{"compound": "Al4 As4 Se1 Zn1", "space_group": "R3m, No. 160", "method": "MACE-MPA-0 (machine-learned potential)", "modulus of rigidity (Hill average) [GPa]": 34.04, "Young's modulus E in the Hill approximation [GPa]": 89.13, "C11 [GPa]": 130.4, "C12 [GPa]": 56.06, "C13 [GPa]": 46.48, "C33 [GPa]": 141.9}
{"compound": "ordered RbCd0.5Zn0.5F3", "space_group": "Fm-3m, No. 225", "method": "PBEsol", "modulus of rigidity (Hill average) [GPa]": 30.08, "Young's modulus E in the Hill approximation [GPa]": 79.16, "C11 [GPa]": 125.3, "C12 [GPa]": 44.88, "C44 [GPa]": 24.74}
{"compound": "Ag1 La2 Y1", "space_group": "I4/mmm, No. 139", "method": "PET-OMat-S (machine-learned potential)", "modulus of rigidity (Hill average) [GPa]": 20.11, "Young's modulus E in the Hill approximation [GPa]": 50.46, "C11 [GPa]": 60.30, "C12 [GPa]": 23.08, "C13 [GPa]": 25.00, "C33 [GPa]": 44.51}
{"compound": "Ga1 Hg1 Sb1 Te1", "space_group": "R3m, No. 160", "method": "r²SCAN", "modulus of rigidity (Hill average) [GPa]": 22.32, "Young's modulus E in the Hill approximation [GPa]": 57.50, "C11 [GPa]": 74.95, "C12 [GPa]": 27.69, "C13 [GPa]": 27.49, "C33 [GPa]": 93.84}
{"compound": "Na2 Nb2 O1 Se3", "space_group": "P3m1, No. 156", "method": "MACE-MPA-0 (machine-learned potential)", "modulus of rigidity (Hill average) [GPa]": 33.69, "Young's modulus E in the Hill approximation [GPa]": 87.58, "C11 [GPa]": 157.8, "C12 [GPa]": 56.98, "C13 [GPa]": 31.04, "C33 [GPa]": 116.1}
{"compound": "Ta2InSe2S2", "space_group": "Cm", "method": "PET-OMat-S (machine-learned potential)", "modulus of rigidity (Hill average) [GPa]": 18.23, "Young's modulus E in the Hill approximation [GPa]": 47.48, "maximum zone-centre phonon frequency ω_max of the modelled cell [cm^-1]": 346.2, "relative energy E_rel (reference: Imm2 ordering) [meV/atom]": 3.899, "polycrystalline Poisson's ratio ν (Hill average)": 0.302, "isotropic aggregate VP [km s⁻¹]": 3.035}
{"compound": "Li3SbSSe3", "space_group": "R3m", "method": "PBEsol", "modulus of rigidity (Hill average) [GPa]": 4.76, "Young's modulus E in the Hill approximation [GPa]": 11.94, "C11 [GPa]": 13.63, "C12 [GPa]": 3.96, "C13 [GPa]": 6.37}
{"compound": "Mo1 Nb1 W5", "space_group": "Cm, No. 8", "method": "MACE-MPA-0 (machine-learned potential)", "modulus of rigidity (Hill average) [GPa]": 135.7, "Young's modulus E in the Hill approximation [GPa]": 359.4, "C11 [GPa]": 513.7, "C12 [GPa]": 247.5, "C13 [GPa]": 264.2, "C33 [GPa]": 500.3}
{"compound": "Cr4 Ir4 Mn1", "space_group": "Imm2, No. 44", "method": "MACE-MPA-0 (machine-learned potential)", "remark": "not the ground state", "modulus of rigidity (Hill average) [GPa]": 127.2, "Young's modulus E in the Hill approximation [GPa]": 308.4, "polycrystalline Poisson's ratio ν (Hill average)": 0.212, "isotropic aggregate VP [km s⁻¹]": 4.919, "transverse elastic wave velocity in the polycrystal [km s⁻¹]": 2.973, "θD^el [K]": 413.7}
{"compound": "Co1 Cr3", "space_group": "Cmcm, No. 63", "method": "PET-OMat-S (machine-learned potential)", "modulus of rigidity (Hill average) [GPa]": 88.27, "Young's modulus E in the Hill approximation [GPa]": 222.3, "polycrystalline Poisson's ratio ν (Hill average)": 0.259, "isotropic aggregate VP [km s⁻¹]": 5.904, "transverse elastic wave velocity in the polycrystal [km s⁻¹]": 3.366, "θD^el [K]": 494.1}
{"compound": "Ga1 N4 Sc2 Y1", "space_group": "Cm, No. 8", "method": "PET-OMat-S (machine-learned potential)", "modulus of rigidity (Hill average) [GPa]": 84.38, "Young's modulus E in the Hill approximation [GPa]": 215.6, "polycrystalline Poisson's ratio ν (Hill average)": 0.278, "isotropic aggregate VP [km s⁻¹]": 7.239, "transverse elastic wave velocity in the polycrystal [km s⁻¹]": 4.016, "θD^el [K]": 580.4}
{"compound": "Al1 Bi3 Ga3 P1", "space_group": "Pmm2, No. 25", "method": "PET-MAD-S 1.6 (machine-learned potential)", "modulus of rigidity (Hill average) [GPa]": 29.11, "Young's modulus E in the Hill approximation [GPa]": 72.92, "polycrystalline Poisson's ratio ν (Hill average)": 0.253, "isotropic aggregate VP [km s⁻¹]": 3.694, "transverse elastic wave velocity in the polycrystal [km s⁻¹]": 2.126, "θD^el [K]": 229.3}
{"compound": "Cu6 Mn1 Ni5", "space_group": "Immm, No. 71", "method": "SevenNet-0 (machine-learned potential)", "modulus of rigidity (Hill average) [GPa]": 46.26, "Young's modulus E in the Hill approximation [GPa]": 125.7, "polycrystalline Poisson's ratio ν (Hill average)": 0.358, "isotropic aggregate VP [km s⁻¹]": 4.892, "transverse elastic wave velocity in the polycrystal [km s⁻¹]": 2.300, "θD^el [K]": 341.0}
{"compound": "Lu2CrAlO6", "space_group": "P4/mmm", "method": "HSE06", "remark": "not the ground state", "modulus of rigidity (Hill average) [GPa]": 128.4, "Young's modulus E in the Hill approximation [GPa]": 322.8, "C11 [GPa]": 389.1, "C12 [GPa]": 168.1, "C13 [GPa]": 105.3, "C33 [GPa]": 450.9}
{"compound": "ZrSi2 (zirconium disilicide)", "space_group": "Cmcm, No. 63", "method": "PET-MAD-S 1.6 (machine-learned potential)", "modulus of rigidity (Hill average) [GPa]": 92.47, "Young's modulus E in the Hill approximation [GPa]": 220.7, "polycrystalline Poisson's ratio ν (Hill average)": 0.193, "isotropic aggregate VP [km s⁻¹]": 7.065, "transverse elastic wave velocity in the polycrystal [km s⁻¹]": 4.356, "θD^el [K]": 559.3, "experiment": "Young's modulus = 270 GPa (orthorhombic), Poisson's ratio = 0.22, Debye temperature = 678 K"}
{"compound": "Mo1 Nb2 Ti1", "space_group": "P4/mmm, No. 123", "system": "on the lattice of Nb2WMo", "method": "PET-OMat-S (machine-learned potential)", "modulus of rigidity (Hill average) [GPa]": 24.36, "Young's modulus E in the Hill approximation [GPa]": 69.73, "C11 [GPa]": 250.1, "C12 [GPa]": 130.9, "C13 [GPa]": 136.9, "C33 [GPa]": 214.8}